La2CuScTe5 (Cmc21) by r²SCAN+rVV10 => electron DOS mass mde 0.56 m0, effective density of states at the conduction band edge at room temperature 1e+19 per cm³, energy separation between the two lowest conduction bands 0.36 eV, effective hole mass 0.47 m0, hole DOS effective mass 0.52 m0, valence band effective density of states Nv at room temperature 9.4e+18 per cm³
Fe3Pd4Cu (P4/mmm) by DFT-r2SCAN => computed VBM–CBM gap 0.00 eV
palladium boride Pd13B2 (P-1) by DFT-r2SCAN => DOS(EF) 0.72 per eV per atom
Co-Ni-Be compound CoNi2Be3 (Cmmm) by DFT-r2SCAN => imaginary dielectric function ε2 (interband only) at 3 eV 12, imaginary dielectric function ε2 (interband only) at 5 eV 5.4